Task: estimate the anisotropic Eliashberg theory in PBEsol result for CoNi3P8 (R-3).
Answer: superconducting critical temperature T_c (anisotropic Migdal–Eliashberg) 1.0 K